DFT-r2SCAN run on fcc Cu(111)–fcc Cu(111) contact with a bcc Ta(110) interlayer 2 monolayers thick, listed from the bottom up, matched at 14:10:14 surface cells, strained by up to 2.1%, each crystal's close-packed rows turned from the last one's by 9° then 9°, the two leads twinned (remark: an idealized interface) finished: net Bader charge per unit area of the lower Cu = -3.9 e/nm², Q_Bader/A of the Ta = 7.9 e/nm², Bader charge per area on the upper Cu (positive = electron loss) = -3.9 e/nm²
DFT-r2SCAN run on the fcc Cu(111) / Rh2Si-terminated MnP-type RhSi(101) junction, listed from the bottom up, matched at 20:4 surface cells, strained by up to 1.8%, each crystal's close-packed rows turned from the last one's by 10° (remark: an idealized interface) finished: net Bader charge per unit area of the lower Cu = 0.3 e/nm², upper-RhSi net Bader charge per unit area = -0.3 e/nm²
DFT-r2SCAN run on fcc Cu(111) / Ta-terminated CuAl2-type Ta2Si(110) junction, listed from the bottom up, matched at 4:1 surface cells, strained by up to 0.2%, each crystal's close-packed rows turned from the last one's by 29° (remark: an idealized interface; a lower structure may exist) finished: net Bader charge per unit area of the lower Cu = -2.6 e/nm², upper-Ta2Si net Bader charge per unit area = 2.6 e/nm²
DFT-r2SCAN run on fcc-Cu(111)/FeB-structured TiSi(010) heterointerface, listed from the bottom up, matched at 12:2 surface cells, strained by up to 0.7%, close-packed rows parallel (remark: an idealized interface) finished: net Bader charge per unit area of the lower Cu = -2.7 e/nm², upper-TiSi net Bader charge per unit area = 2.7 e/nm²
DFT-r2SCAN run on fcc Cu(111) / Al3W-terminated P6322 Al5W(10-10) junction, listed from the bottom up, matched at 8:1 surface cells, strained by up to 1.9%, each crystal's close-packed rows turned from the last one's by 8° (remark: an idealized interface) finished: net Bader charge per unit area of the lower Cu = -9.0 e/nm², upper-Al5W net Bader charge per unit area = 9.0 e/nm²
DFT-r2SCAN run on the fcc Cu(111) / MnP-type NiSi(010) junction, listed from the bottom up, matched at 16:3 surface cells, strained by up to 2.4%, each crystal's close-packed rows turned from the last one's by 9° (remark: an idealized interface) finished: net Bader charge per unit area of the lower Cu = -0.5 e/nm², upper-NiSi net Bader charge per unit area = 0.5 e/nm²
DFT-r2SCAN run on fcc Cu(111) / fluorite AuAl2(110) junction, listed from the bottom up, matched at 14:3 surface cells, strained by up to 1.5%, each crystal's close-packed rows turned from the last one's by 4° (remark: an idealized interface) finished: net Bader charge per unit area of the lower Cu = -3.2 e/nm², upper-AuAl2 net Bader charge per unit area = 3.2 e/nm²
DFT-r2SCAN run on fcc Cu(111) / fcc Rh(111) interface, the lowest in energy of 3 small samples, listed from the bottom up, matched at 13:12 surface cells, strained by up to 1.1%, each crystal's close-packed rows turned from the last one's by 16°, with about 50% of the atoms exchanged at random between the two interfacial planes (remark: the mixing is imposed, and needn't be stable) finished: net Bader charge per unit area of the lower Cu = 3.1 e/nm², Bader charge per area on the upper Rh (positive = electron loss) = -3.1 e/nm²
DFT-r2SCAN run on fcc Cu(111) / 4 atomic planes of fcc Ir(111) / fcc Cu(111) junction, listed from the bottom up, matched at 13:12:13 surface cells, strained by up to 2.1%, each crystal's close-packed rows turned from the last one's by 16° then 16°, the two leads aligned (remark: an idealized interface) finished: net Bader charge per unit area of the lower Cu = 2.1 e/nm², Q_Bader/A of the Ir = -4.2 e/nm², Bader charge per area on the upper Cu (positive = electron loss) = 2.1 e/nm²
DFT-r2SCAN run on the fcc Cu(111) / about 10 Å of melt-quenched W2N / fcc Cu(111) junction, the lowest in energy of 3 small samples, listed from the bottom up, close-packed rows parallel, the two leads twinned (remark: a learned potential made the glass) finished: net Bader charge per unit area of the lower Cu = -1.2 e/nm², net Bader charge of the W2N normalised by interface area = 2.4 e/nm², Bader charge per area on the upper Cu (positive = electron loss) = -1.3 e/nm²
DFT-r2SCAN run on fcc Cu(111)–fcc Cu(111) contact with a bcc W(110) interlayer 2 monolayers thick, listed from the bottom up, matched at 9:7:9 surface cells, strained by up to 1.7%, each crystal's close-packed rows turned from the last one's by 7° then 7°, the two leads aligned (remark: an idealized interface) finished: net Bader charge per unit area of the lower Cu = -2.1 e/nm², Q_Bader/A of the W = 4.1 e/nm², Bader charge per area on the upper Cu (positive = electron loss) = -2.1 e/nm²